With r2SCAN+SOC, we obtain for ordered Mg0.5Zn0.5Te (P-31m) (remark: doubtful: the cell and its end members may not have kept one structure) an energy of mixing from MgTe and ZnTe in the P63/mmc structure of 21.80 meV/atom.